Q: What does N12 give for Co4 Ge2 Si2 Ta3 (Immm)?
A: The theoretical bandgap is 0.0 eV.

Task: estimate the r²SCAN+SOC result for NpTe (Fm-3m).
Answer: D(E) averaged from about 0.2 eV below to about 0.2 eV above EF 2.149 states/eV per atom, maximum local spin moment 3.937 μ_B and maximum absolute m_orb over all atomic sites 1.794 μ_B

Q: What does AM05 give for Cd1 Mg2 S3 Se1 Zn1 (P4/mmm)?
A: The bulk elastic modulus is 76 GPa.

Q: What does HSE12 give for a (101) slab of P1 Sn1 Sr4 (P4/mmm) (4.4 Å thick film) (remark: doubtful: it includes the strain energy of another functional's geometry)?
A: The surface formation energy is 0.4 J/m^2.